GGA-PBE predicts that HfNbGe2O8 (space group P-4m2) has an atomic volume of 10.9 Å³ per atom.